Simulation summary

MACE-MPA-0 (machine-learned potential) run on NbCo2Cu in I4/mmm finished: lowest zone-center optical phonon frequency (negative if imaginary) = 165.3 cm⁻¹
BLYP run on ordered Zr0.5Ti0.5N in C2/m, no. 12 finished: calculated VBM–CBM gap = 0.00 eV
DFT (PBEsol) run on CaMgO6TaY in F-43m, no. 216 (remark: doubtful: two programs disagree under PBEsol) finished: electron effective mass = 0.91 m_0
hybrid DFT (HSE06) run on CuSe2Y in C2/m, no. 12 finished: enthalpy of formation = -1.47 eV per atom
hybrid DFT (HSE06) run on La4Co4AlGa in C2, on the lattice of La4Ru4AlGa finished: calculated VBM–CBM gap = 0.00 eV
rev-vdW-DF2 run on S4Se2Ta2W in P-6m2, no. 187, -4.5% biaxial strain in the (0001) plane finished: N(E) within ~0.2 eV of EF = 0.551 states/eV per atom, ΔE vs. the undeformed cell = 68.00 meV per atom, average of the two in-plane principal stresses (tension taken as positive) = -12.95 GPa
TM run on Mo4RhPt2Ni in Amm2 finished: N(E) within ~0.2 eV of EF = 1.010 states/eV per atom
PET-OMat-S (machine-learned potential) run on Al8Bi3P5 in Amm2, no. 38 finished: enthalpy of formation = -0.27 eV per atom
DFT (PBEsol) run on CuAlF4 in P-43m, at 6 GPa (remark: without LO-TO splitting) finished: highest Γ-point phonon frequency = 804 cm⁻¹
hybrid DFT (HSE06) run on O5Rb4W in I4, no. 79 finished: volume per atom = 20.7 Å³ per atom
WC run on PdIn2F5 in P4/mmm finished: N(E) within ~0.2 eV of EF = 0.066 states/eV per atom
MACE-MPA-0 (machine-learned potential) run on α-La2O6W, -0.75% biaxial strain in the (001) plane finished: ΔE vs. the undeformed cell = 1.105 meV per atom, average of the two in-plane principal stresses (tension taken as positive) = -1.525 GPa
HSE06+D3(BJ) run on C7H11NO5 in P-1, no. 2, +2% uniaxial strain along [010], other dimensions held (remark: doubtful) finished: electron effective mass = 6.20 m_0
DFT (PBEsol) run on CdPb4S2Se3 in R3m, no. 160, at 4 GPa finished: relative change in volume ΔV/V0 = -5.705 %
r2SCAN+D3(BJ) run on HfO5SeZr in Pm, no. 6 finished: volume per atom = 13.2 Å³ per atom
DFT (LDA) run on CdO4SnZn2 in P3m1, no. 156 finished: volume per atom = 13.9 Å³ per atom
PET-OMat-S (machine-learned potential) run on Hf2W in C2/m, no. 12 finished: volume per atom = 19.9 Å³ per atom
DFT (PBEsol) run on Al5CoNi3Pt in I4/mmm, no. 139 finished: volume per atom = 12.2 Å³ per atom
mTASK run on Li2NaRh3S6 in R-3, no. 148, +1.6% uniaxial strain along [0001], other dimensions held finished: calculated VBM–CBM gap = 1.63 eV
DFT (PBEsol) run on Ti4W5 in I4/mmm, no. 139, +3.6% uniaxial strain along [100] finished: volume per atom = 16.0 Å³ per atom
SevenNet-0+D3(BJ) (machine-learned potential) run on SrGdF5 in P4/mmm finished: lowest zone-center optical phonon frequency (negative if imaginary) = 54.33 cm⁻¹
DFT (LDA) run on SrCaY4O8 in F-43m finished: enthalpy of formation = -3.71 eV per atom
DFT (r2SCAN) run on CdMnTe2 in Cm, no. 8, -1% biaxial strain in the (001) plane (remark: doubtful) finished: electron effective mass = 0.90 m_0
rev-vdW-DF2 run on F2O6PtTe2 in P-3, no. 147 finished: enthalpy of formation = -0.97 eV per atom